Computed values

According to TASK, rock-salt TiC in Fm-3m (remark: not checked against measurements) has a Sharvin conductance per unit area through the (001) plane of 0.301 ×10¹⁵ S/m², a Sharvin conductance per unit area through the (110) plane of 0.318 ×10¹⁵ S/m², a Sharvin conductance per unit area through the (111) plane of 0.332 ×10¹⁵ S/m² and an orientation-averaged ballistic conductance per unit area of 0.321 ×10¹⁵ S/m².

At the PBEsol ΔSCF on r2SCAN+rVV10 geometries level, a surface Rh atom (bonded to 9 Rh, and to P and Cl of the adsorbate; 0.2 Å above the adsorbate-free surface's top heavy atom) beside reacted PCl3 (split into P (on Rh) and 3 × Cl (on Rh)) on bare Rh(111) (coverage 1.01 per nm²) (remark: its lab check passed, but had no case like this; other products may be lower) shows an E_B(Rh 3d5/2) (E_F = 0, calibrated to one experimental line) of 306.97 eV and a XPS chemical shift of Rh 3d5/2 from the substrate component of -0.25 eV.

At the transition-state theory on ωB97M-V//r2SCAN+rVV10 level, methoxo(methyl)bis(methylcyclopentadienyl)hafnium adsorbed on a full inhibitor layer of (dimethylamino)trimethylsilane (bound by SiMe3(NMe2) + H* → SiC3H9* + C2H7N; 2.5 per nm²) on a-HfO2 slab with 6.7 surface OH per nm² (1.19 nm² supercell) (remark: not checked against measurements; one patch of a glass that a learned potential made; with estimated vibrations) shows an Arrhenius activation energy for molecular desorption (250 °C) of 0.91 eV, a base-10 logarithm of the rate constant for desorption of the intact molecule in s⁻¹ at 150 °C of 7.9, a base-10 logarithm of the rate constant for desorption of the intact molecule in s⁻¹ at 250 °C of 10.0 and a base-10 logarithm of the rate constant for desorption of the intact molecule in s⁻¹ at 350 °C of 11.4.

According to r2SCAN meta-GGA, a substitutional O atom in Si has a number of unpaired electrons per defect of charge 0 of 0.0, a number of unpaired electrons per defect of charge -1 of 1 and an O local moment for q = -1 (PAW sphere) of 0.01 μB.

According to harmonic transition-state theory on optB88-vdW//rev-vdW-DF2, the reaction Ru(OH)* + H* → Ru* + H2O* on Ru(0001) (remark: the same calculation in rev-vdW-DF2 missed its lab check on barriers; the saddle is only one stage's, and another may be higher; DFT didn't follow the whole path) has a base-10 logarithm of the per-site forward rate constant in s⁻¹ at 200 °C and unit coverages of -3.5, a base-10 logarithm of the per-site forward rate constant in s⁻¹ at 300 °C and unit coverages of -0.6, a base-10 logarithm of the per-site forward rate constant in s⁻¹ at 400 °C and unit coverages of 1.5 and a 300 °C reverse rate constant per site at unit coverages, log10(k/s⁻¹) of 7.6.

According to r2SCAN + SOC + Boltzmann transport with a constant relaxation time, NiAs-type PtBi in P63/mmc (r2SCAN structure) (remark: the same calculation in r2SCAN missed its lab check on Hall coefficients for a constant mean free path) has an initial slope dρ_H/dB of the ordinary Hall resistivity for B ∥ a at 295 K (negative if electron-like) of -0.752 ×10⁻¹⁰ m³/C, a R_H (ordinary, B → 0, B ∥ c, T = 295 K, negative if electron-like) of -1.50 ×10⁻¹⁰ m³/C and an ordinary ⟨R_H⟩ (295 K, B → 0, orientation average) of -1.00 ×10⁻¹⁰ m³/C.

According to optB88-vdW//rev-vdW-DF2, Al/Rh-terminated RhAl(110) with adsorbed HCHO (remark: the same calculation in rev-vdW-DF2 missed its lab check on binding energies) has a harmonic Gibbs free energy of adsorption at 10 Pa and 200 °C of 0.08 eV, a harmonic Gibbs free energy of adsorption at 10 Pa and 300 °C of 0.34 eV and a harmonic Gibbs free energy of adsorption at 10 Pa and 400 °C of 0.59 eV.

At the HSEsol level, In at the Sn position in rutile SnO2 in P4_2/mnm (global-minimum configuration found for each charge state) (remark: not checked against measurements) shows a lowest principal value of the defect elastic dipole, q = -1, Fermi energy at the valence-band maximum (expansion positive) of 4.2 eV, an elastic dipole tensor, middle principal component, q = -1, E_F at VBM, positive if the defect expands the lattice of 7.0 eV and a largest principal elastic dipole component, q = -1, Fermi level referenced to and set at the VBM (positive sign for lattice dilation) of 8.2 eV.

At the transition-state theory on ωB97M-V//r2SCAN+rVV10 with a CCSD(T) cluster correction level, the reaction O-H* + (O)2Si(SiCl3)Cl* → (O)3Si(SiCl3)* + HCl (later ligand exchange; following O-H* + Si2Cl6 → O-Si(SiCl3)Cl2* + HCl and then O-H* + O-Si(SiCl3)Cl2* → (O)2Si(SiCl3)Cl* + HCl; the grafted Si is bonded to two O of the surface; SiCl3 = trichlorosilyl) on amorphous SiO2 with an areal OH density of 4.1 groups/nm² (1.45 nm² surface cell) (remark: r2SCAN+rVV10 missed its lab check on barriers; may be largely strain; one patch of a glass that a learned potential made) shows a log k (base 10, s⁻¹), 100 °C of -26.2, a log k (base 10, s⁻¹), 200 °C of -18.1, a log k (base 10, s⁻¹), 300 °C of -12.8 and a log k (base 10, s⁻¹), 400 °C of -9.1.

At the ωB97M-V//ωB97X-D3(BJ) level, dissociative ionization of gaseous ZnFCl into ZnCl + F⁺ + 2 e⁻ by electron impact (remark: not checked against measurements) shows a thermodynamic threshold energy at 0 K of 22.59 eV.

At the optB88-vdW on rev-vdW-DF2 geometries level, an ordered monolayer of the alkyne C12H5F17 (R-C≡CH → RCC* + ½ H2, R = 1H,1H,2H,2H-perfluorodecyl) on bare Cu(111) (3.64 molecules per nm², 2 per cell) (remark: not checked against measurements; noisy by about 0.05 eV) shows a bare-surface work function Φ_0 of 5.06 eV.

According to HSE06 on r2SCAN geometries, an O atom (bonded to 1 Ga and 2 Zn; 3.97 Å from the defect) at an O vacancy holding one H (charge +1; as H on metal; the missing O was bonded to 2 Ga and 1 Zn; nearest metals Zn at 1.9 Å, Ga at 2.1 Å, Ga at 2.2 Å, Ga at 3.2 Å and Zn at 3.2 Å) in Ga-Zn-O in the amorphous phase (Ga:Zn at. ratio 1:1) (remark: such values missed their lab check; a learned potential made the glass) has a C_Q(¹⁷O) of 5.28 MHz.

According to optB86b-vdW on r2SCAN geometries, Al migration by the interstitial mechanism in ZrB2 in P6/mmm (remark: not checked against measurements; a lower path may be missing) has a migration barrier in all three dimensions of 4.05 eV and a direct interstitial hopping barrier (no intermediate substitutional configuration) of 0.44 eV.

At the rev-vdW-DF2//r2SCAN+rVV10 level, HCl on the bare In0.5Ga0.5As(110) surface (intact molecule, surface coverage 0.69 nm^-2) (remark: the same calculation in r2SCAN+rVV10 missed its lab check; the alloy is an ordered stand-in; at best metastable, as a reacted form is lower in r2SCAN+rVV10) shows an electronic adsorption energy ΔE_ads, exothermic negative of -0.44 eV.

At the r2SCAN meta-GGA level, a Zn atom (bonded to 4 O; 2.90 Å from the defect) at interstitial H (charge -1; as a hydroxyl; nearest metals Ga at 2.4 Å, Ga at 2.4 Å, Zn at 2.9 Å, Ga at 2.9 Å and Ga at 3.3 Å) in Ga-Zn-O in the amorphous phase (Ga:Zn at. ratio 5:1) (remark: such values missed their lab check; a learned potential made the glass; metals trap two of the electrons, and in HSE06 such forms are almost never as stable as charge +1; the sign means little, as η is near 1) shows a C_Q(⁶⁷Zn) of 7.8 MHz and a η_Q of 0.97.

At the a collision-limit estimate on PBE0-D3(BJ) level, the gas-phase reaction ScCp2(SiMe3) → ScCp2 + SiMe3 (remark: not checked against measurements) shows an upper bound on log10(k∞/s⁻¹) at 200 °C of -3.5, an upper bound on log10(k∞/s⁻¹) at 300 °C of 0.5 and an upper bound on log10(k∞/s⁻¹) at 400 °C of 3.3.